First-principles data

When Cu2RuGa in P4/mmm is calculated with r2SCAN, the mean Bader basin volume (Cu) is 11.5 Å³, the mean Bader basin volume (Ru) is 16.0 Å³ and the mean Bader basin volume (Ga) is 11.9 Å³.